First-principles data

| Formula | System | Theory | Remark | Vacuum-level shift ΔE<sub>vac</sub> from the unmodified surface, with the slab-interior potential as reference [eV] |
|---|---|---|---|---|
| amorphous Si<sub>2</sub>N<sub>2</sub>O slab with 1.7 NH<sub>2</sub>, 3.4 OH and 3.4 NH per square nanometre, after adsorbing 0.8 HF per square nanometre | 1.18 nm² cell | rev-vdW-DF2//r²SCAN+rVV10 | a rebuilt layer, which a real surface needn't reach; one patch of a glass that a learned potential made; the starting surface has a lower form | 0.12 |